Computed values

Compound; Symmetry; Theory; B_0 [GPa]
CeBC; Cmcm; DFT-r2SCAN; 140
HfGa4 intermetallic; P4/nmm; DFT-PBE; 89
dizirconium trioxide; P4_2/nmc; DFT-PBE; 229
SrRhCuP2; P4/nmm; DFT-r2SCAN; 76
Sc2Co intermetallic; I4/mcm; DFT-r2SCAN; 72
PaBC; I41/amd; DFT-r2SCAN; 221
Cr5Mn2Fe intermetallic; P4/mmm; DFT-r2SCAN; 108
vanadium tin antimonide V2SnSb3; Cmcm; DFT-r2SCAN; 71
zirconium vanadium boride ZrV2B6; P6/mmm; DFT-PBE; 266
iron beryllium silicide Fe2BeSi; P4/nmm; DFT-r2SCAN; 183
K2BiAuO4; P-1; DFT-r2SCAN; 32
ordered LaHg1.5Cd0.5; P6/mmm; DFT-r2SCAN; 55